Calculated properties

1. orthorhombic YBiAl2O6 (Pmc21): r²SCAN r2SCAN high-frequency relative permittivity 4.78
2. tetragonal Ba2MoO5 (I4cm): r²SCAN r2SCAN high-frequency relative permittivity 3.75